Formula; Symmetry; System; Functional; Remark; Result
m-HfO2; -; Si–Ta defect pair (Si_{Hf}–Ta_{Hf}), charge +1, atom: Si with 4 O at 1.64 to 1.72 Å, part of the defect; HSE06 ΔSCF on r2SCAN geometries; "such values missed their lab check; the frozen core may make Si's shifts 10 to 20% too large"; Si 2p XPS chemical shift vs. Si on the Hf site (q = 0) 0.13 eV
CoSi2; #225; decohesion at a (111) layer of silicon atoms substituting for cobalt, fluorite-type structure, 2.05 Si per nm² or 1 per 4 primitive cells of the plane, neutral cell, cut between atomic planes 1.53 Å apart, with Si outermost on both sides; r²SCAN; not checked against measurements; "change in relaxed work of separation per Si atom (bulk-to-surface segregation energy, negative if embrittling) -0.91 eV; relative change in relaxed W_sep vs. the pure crystal -8.9 %; Griffith work of fracture after relaxation (both fracture surfaces together) 3.06 J/m2"